Calculated properties

tetragonal Mg$_{3}$Ni$_{4}$Ga (I4/mmm, #139) by r2SCAN → mean atoms-in-molecules (AIM) basin volume for Mg 5.2 Å³, mean atoms-in-molecules (AIM) basin volume for Ni 18.8 Å³, mean atoms-in-molecules (AIM) basin volume for Ga 14.3 Å³
orthorhombic Cr$_{5}$NiIr$_{6}$ (Immm, #71) by r2SCAN → mean atoms-in-molecules (AIM) basin volume for Cr 9.4 Å³, mean atoms-in-molecules (AIM) basin volume for Ni 10.2 Å³, mean atoms-in-molecules (AIM) basin volume for Ir 17.2 Å³
FeNiRh4Al2 (P4/mmm) by r2SCAN → mean atoms-in-molecules (AIM) basin volume for Fe 9.8 Å³, mean atoms-in-molecules (AIM) basin volume for Ni 10.5 Å³, mean atoms-in-molecules (AIM) basin volume for Rh 18.4 Å³, mean atoms-in-molecules (AIM) basin volume for Al 5.3 Å³
hexagonal Zr$_{3}$Fe$_{3}$CuGe$_{2}$ (P-62m, #189) by r2SCAN → mean atoms-in-molecules (AIM) basin volume for Zr 14.5 Å³, mean atoms-in-molecules (AIM) basin volume for Fe 14.8 Å³, mean atoms-in-molecules (AIM) basin volume for Cu 14.9 Å³, mean atoms-in-molecules (AIM) basin volume for Ge 21.6 Å³
Sc5ZrAl2 (Pbam) by r2SCAN → mean atoms-in-molecules (AIM) basin volume for Sc 15.2 Å³, mean atoms-in-molecules (AIM) basin volume for Zr 29.4 Å³, mean atoms-in-molecules (AIM) basin volume for Al 33.8 Å³
orthorhombic Nb$_{4}$Rh (Fmmm, #69) by r2SCAN → mean atoms-in-molecules (AIM) basin volume for Nb 17.0 Å³, mean atoms-in-molecules (AIM) basin volume for Rh 17.6 Å³
CrB-type ThIr by r2SCAN → mean atoms-in-molecules (AIM) basin volume for Th 21.3 Å³, mean atoms-in-molecules (AIM) basin volume for Ir 25.6 Å³
monoclinic Zn$_{2}$InO$_{2}$(PO$_{4}$) (C2/c, #15) by r2SCAN → mean atoms-in-molecules (AIM) basin volume for Zn 10.5 Å³, mean atoms-in-molecules (AIM) basin volume for In 11.7 Å³, mean atoms-in-molecules (AIM) basin volume for P 2.7 Å³, mean atoms-in-molecules (AIM) basin volume for O 13.4 Å³
monoclinic PoBr (C2/m, #12) by r²SCAN+rVV10 → mean atoms-in-molecules (AIM) basin volume for Po 33.0 Å³, mean atoms-in-molecules (AIM) basin volume for Br 36.2 Å³
orthorhombic TiV$_{5}$Ru$_{6}$ (Immm, #71) by r2SCAN → mean atoms-in-molecules (AIM) basin volume for Ti 8.6 Å³, mean atoms-in-molecules (AIM) basin volume for V 9.4 Å³, mean atoms-in-molecules (AIM) basin volume for Ru 17.9 Å³
tetragonal OsBe$_{3}$ (I4/mmm, #139) by r2SCAN → mean atoms-in-molecules (AIM) basin volume for Os 31.7 Å³, mean atoms-in-molecules (AIM) basin volume for Be 2.1 Å³
triclinic Li$_{4}$Fe$_{3}$Sn$_{2}$V$_{3}$O$_{16}$ (P1, #1) by r²SCAN+U → mean atoms-in-molecules (AIM) basin volume for Li 3.0 Å³, mean atoms-in-molecules (AIM) basin volume for Fe 7.6 Å³, mean atoms-in-molecules (AIM) basin volume for Sn 10.2 Å³, mean atoms-in-molecules (AIM) basin volume for V 7.2 Å³, mean atoms-in-molecules (AIM) basin volume for O 13.5 Å³
cubic YRuIn$_{3}$ (Pm-3m, #221) by r2SCAN → mean atoms-in-molecules (AIM) basin volume for Y 16.0 Å³, mean atoms-in-molecules (AIM) basin volume for Ru 22.4 Å³, mean atoms-in-molecules (AIM) basin volume for In 22.6 Å³
Ni3GeP (Cm) by r2SCAN → mean atoms-in-molecules (AIM) basin volume for Ni 10.8 Å³, mean atoms-in-molecules (AIM) basin volume for Ge 14.2 Å³, mean atoms-in-molecules (AIM) basin volume for P 13.7 Å³
orthorhombic Mg$_{5}$Ag$_{6}$ (Immm, #71) by r2SCAN → mean atoms-in-molecules (AIM) basin volume for Mg 6.5 Å³, mean atoms-in-molecules (AIM) basin volume for Ag 28.9 Å³
PdPt5Zn6 (P2/m) by r2SCAN → mean atoms-in-molecules (AIM) basin volume for Pd 16.0 Å³, mean atoms-in-molecules (AIM) basin volume for Pt 18.4 Å³, mean atoms-in-molecules (AIM) basin volume for Zn 10.2 Å³
NbAu8 (I4/mmm) by r2SCAN → mean atoms-in-molecules (AIM) basin volume for Nb 13.1 Å³, mean atoms-in-molecules (AIM) basin volume for Au 18.2 Å³
BaGa2Br8 (P2/c) by r²SCAN+rVV10 → mean atoms-in-molecules (AIM) basin volume for Ba 27.7 Å³, mean atoms-in-molecules (AIM) basin volume for Ga 12.5 Å³, mean atoms-in-molecules (AIM) basin volume for Br 39.6 Å³
BCsF2O3Zn2 (R32, #155) by r2SCAN → mean atoms-in-molecules (AIM) basin volume for Cs 38.7 Å³, mean atoms-in-molecules (AIM) basin volume for Zn 11.2 Å³, mean atoms-in-molecules (AIM) basin volume for B 1.7 Å³, mean atoms-in-molecules (AIM) basin volume for O 16.8 Å³, mean atoms-in-molecules (AIM) basin volume for F 19.0 Å³
hexagonal CePtIn (P-62m, #189) by r2SCAN → mean atoms-in-molecules (AIM) basin volume for Ce 20.8 Å³, mean atoms-in-molecules (AIM) basin volume for Pt 27.1 Å³, mean atoms-in-molecules (AIM) basin volume for In 21.6 Å³
orthorhombic Mg$_{3}$In$_{2}$Ga (Cmmm, #65) by r2SCAN → mean atoms-in-molecules (AIM) basin volume for Mg 7.7 Å³, mean atoms-in-molecules (AIM) basin volume for In 36.1 Å³, mean atoms-in-molecules (AIM) basin volume for Ga 32.7 Å³
1T-CoTe$_{2}$ by r²SCAN+rVV10 → mean atoms-in-molecules (AIM) basin volume for Co 12.1 Å³, mean atoms-in-molecules (AIM) basin volume for Te 27.7 Å³
cubic Mg$_{3}$InN (Pm-3m, #221) by r2SCAN → mean atoms-in-molecules (AIM) basin volume for Mg 6.0 Å³, mean atoms-in-molecules (AIM) basin volume for In 43.8 Å³, mean atoms-in-molecules (AIM) basin volume for N 21.1 Å³
monoclinic Mg$_{2}$TiTaN$_{4}$ (P2/m, #10) by r2SCAN → mean atoms-in-molecules (AIM) basin volume for Mg 4.6 Å³, mean atoms-in-molecules (AIM) basin volume for Ti 7.6 Å³, mean atoms-in-molecules (AIM) basin volume for Ta 9.8 Å³, mean atoms-in-molecules (AIM) basin volume for N 13.6 Å³
tetragonal MgTiNi$_{14}$ (P4/mmm, #123) by r2SCAN → mean atoms-in-molecules (AIM) basin volume for Mg 4.7 Å³, mean atoms-in-molecules (AIM) basin volume for Ti 8.9 Å³, mean atoms-in-molecules (AIM) basin volume for Ni 11.7 Å³
orthorhombic CuAl (Cmcm, #63) by r2SCAN → mean atoms-in-molecules (AIM) basin volume for Cu 18.3 Å³, mean atoms-in-molecules (AIM) basin volume for Al 8.3 Å³
tetragonal AgSe$_{3}$ (I4/mmm, #139) by r2SCAN → mean atoms-in-molecules (AIM) basin volume for Ag 18.7 Å³, mean atoms-in-molecules (AIM) basin volume for Se 22.5 Å³
orthorhombic Sr$_{3}$Ga$_{3}$Al$_{2}$ (Pnma, #62) by r2SCAN → mean atoms-in-molecules (AIM) basin volume for Sr 21.5 Å³, mean atoms-in-molecules (AIM) basin volume for Ga 35.4 Å³, mean atoms-in-molecules (AIM) basin volume for Al 19.9 Å³
tetragonal Sr$_{2}$IrPd$_{3}$Ga$_{4}$ (P-4m2, #115) by r2SCAN → mean atoms-in-molecules (AIM) basin volume for Sr 18.1 Å³, mean atoms-in-molecules (AIM) basin volume for Ir 24.5 Å³, mean atoms-in-molecules (AIM) basin volume for Pd 23.1 Å³, mean atoms-in-molecules (AIM) basin volume for Ga 16.5 Å³
orthorhombic YbRhAl (Pnma, #62) by r2SCAN → mean atoms-in-molecules (AIM) basin volume for Yb 15.8 Å³, mean atoms-in-molecules (AIM) basin volume for Rh 29.8 Å³, mean atoms-in-molecules (AIM) basin volume for Al 10.4 Å³
C17H16Cl2N2 (P-1) by r²SCAN+rVV10 → mean atoms-in-molecules (AIM) basin volume for C 10.2 Å³, mean atoms-in-molecules (AIM) basin volume for H 6.5 Å³, mean atoms-in-molecules (AIM) basin volume for N 16.2 Å³, mean atoms-in-molecules (AIM) basin volume for Cl 31.0 Å³
tetragonal YCuGa$_{5}$ (P4/mmm, #123) by r2SCAN → mean atoms-in-molecules (AIM) basin volume for Y 15.0 Å³, mean atoms-in-molecules (AIM) basin volume for Cu 14.2 Å³, mean atoms-in-molecules (AIM) basin volume for Ga 19.2 Å³